Computed values

Formula; Symmetry; System; Method; Remark; Engineering strain at the peak of the tensile stress–strain curve [%]
Sn (elemental tin); I4_1/amd, no. 141; white-tin-type structure, in tension along [110], other stresses relaxed; RPBE; not checked against measurements; 10
CrSi2 (chromium disilicide); P6_222, no. 180; C40 structure, in tension along [2-1-10], other stresses relaxed; GGA-PBEsol; not checked against measurements; 17.5
TiO2 (titanium(IV) oxide); I4_1/amd, no. 141; anatase structure, in tension along [100], other stresses relaxed; RPBE; "not checked against measurements; in r2SCAN an instability sets in before the peak"; 20
NiSi2 (nickel disilicide); Fm-3m, no. 225; fluorite-type structure, in tension along [100], other stresses relaxed; r²SCAN; "not checked against measurements; in r2SCAN an instability sets in before the peak"; 62.5
PtAl2 (platinum dialuminide); Fm-3m, no. 225; fluorite-type structure, in tension along [211], other stresses relaxed; GGA-PBEsol; "not checked against measurements; in r2SCAN an instability sets in before the peak"; 7.5